First-principles data

With r²SCAN+rVV10, we obtain for Au$_2$SnSr$_2$ (P4/mbm) a transport spin polarization (negative if minority spins dominate) of 0.00 %, a root-mean-square band velocity at E$_F$ of 7.48 10⁵ m/s, an ω$_p$,min over all directions of 4.03 eV, a ρλ of 19.7 10⁻¹⁶ Ω m², a best-axis ρλ product of 14.3 10⁻¹⁶ Ω m² and a worst-axis ρλ product of 24.4 10⁻¹⁶ Ω m².

Calculations on Ca$_2$PtZn (Amm2) with r²SCAN yield a transport spin polarization (negative if minority spins dominate) of 0.00 %, an ω$_p$,min over all directions of 3.46 eV, a plasma frequency maximized over polarization directions of 5.34 eV, a ρλ of 16.7 10⁻¹⁶ Ω m², a best-axis ρλ product of 11.9 10⁻¹⁶ Ω m² and a worst-axis ρλ product of 22.3 10⁻¹⁶ Ω m².

With r²SCAN, we obtain for Mo$_6$O$_{17}$Tl (P-3m1) a transport spin polarization (negative if minority spins dominate) of 0.00 %, an ω$_p$,min over all directions of 0.03 eV, a plasma frequency maximized over polarization directions of 2.91 eV, a ρλ of 50.6 10⁻¹⁶ Ω m², a best-axis ρλ product of 33.8 10⁻¹⁶ Ω m² and a root-mean-square band velocity at E$_F$ of 5.78 10⁵ m/s.

With r²SCAN, we obtain for InRuSc$_2$ (Fm-3m) a transport spin polarization (negative if minority spins dominate) of 0.00 %, an ω$_p$,min over all directions of 4.50 eV, a plasma frequency maximized over polarization directions of 4.50 eV, a ρλ of 12.9 10⁻¹⁶ Ω m², a best-axis ρλ product of 12.9 10⁻¹⁶ Ω m² and a worst-axis ρλ product of 12.9 10⁻¹⁶ Ω m².

Calculations on HfN$_2$Y (R-3m) with r²SCAN yield a transport spin polarization (negative if minority spins dominate) of 0.00 %, an ω$_p$,min over all directions of 6.13 eV, a plasma frequency maximized over polarization directions of 6.84 eV, a ρλ of 12.1 10⁻¹⁶ Ω m², a best-axis ρλ product of 10.7 10⁻¹⁶ Ω m² and a worst-axis ρλ product of 12.9 10⁻¹⁶ Ω m².

Calculations on Cu$_3$SbSe$_4$ (I-42m) with r²SCAN yield a transport spin polarization (negative if minority spins dominate) of 0.00 %, an ω$_p$,min over all directions of 1.48 eV, a plasma frequency maximized over polarization directions of 1.90 eV, a ρλ of 54.8 10⁻¹⁶ Ω m², a best-axis ρλ product of 48.6 10⁻¹⁶ Ω m² and a worst-axis ρλ product of 73.4 10⁻¹⁶ Ω m².

With r²SCAN, we obtain for Ti2As3Se (P4mm) a transport spin polarization (negative if minority spins dominate) of 0.00 %, an ω$_p$,min over all directions of 1.21 eV, a plasma frequency maximized over polarization directions of 4.66 eV, a ρλ of 24.4 10⁻¹⁶ Ω m², a best-axis ρλ product of 17.3 10⁻¹⁶ Ω m² and a worst-axis ρλ product of 137.3 10⁻¹⁶ Ω m².

With r²SCAN, we obtain for B$_2$C$_5$Th$_4$ (C2/m) a transport spin polarization (negative if minority spins dominate) of 0.00 %, an ω$_p$,min over all directions of 1.37 eV, a plasma frequency maximized over polarization directions of 1.80 eV, a ρλ of 62.9 10⁻¹⁶ Ω m², a best-axis ρλ product of 50.5 10⁻¹⁶ Ω m² and a worst-axis ρλ product of 87.4 10⁻¹⁶ Ω m².

Calculations on CuMgNi (Cmcm) with r²SCAN yield a transport spin polarization (negative if minority spins dominate) of 0.00 %, an ω$_p$,min over all directions of 4.97 eV, a plasma frequency maximized over polarization directions of 5.98 eV, a ρλ of 10.9 10⁻¹⁶ Ω m², a best-axis ρλ product of 8.8 10⁻¹⁶ Ω m² and a worst-axis ρλ product of 14.5 10⁻¹⁶ Ω m².

With r²SCAN, we obtain for FeGeHf (P-62m) a transport spin polarization (negative if minority spins dominate) of -18 %, an ω$_p$,min over all directions of 1.97 eV, a plasma frequency maximized over polarization directions of 2.80 eV, a ρλ of 27.2 10⁻¹⁶ Ω m², a best-axis ρλ product of 19.2 10⁻¹⁶ Ω m² and a worst-axis ρλ product of 34.4 10⁻¹⁶ Ω m².

With r²SCAN, we obtain for Ti3Pb (P63/mmc) a transport spin polarization (negative if minority spins dominate) of 0.00 %, an ω$_p$,min over all directions of 1.92 eV, a plasma frequency maximized over polarization directions of 2.69 eV, a ρλ of 23.6 10⁻¹⁶ Ω m², a best-axis ρλ product of 16.6 10⁻¹⁶ Ω m² and a worst-axis ρλ product of 29.8 10⁻¹⁶ Ω m².

With r²SCAN, we obtain for molybdenum triboride (R-3m) a transport spin polarization (negative if minority spins dominate) of 0.00 %, an ω$_p$,min over all directions of 2.96 eV, a plasma frequency maximized over polarization directions of 3.00 eV, a ρλ of 31.3 10⁻¹⁶ Ω m², a best-axis ρλ product of 30.4 10⁻¹⁶ Ω m² and a worst-axis ρλ product of 33.3 10⁻¹⁶ Ω m².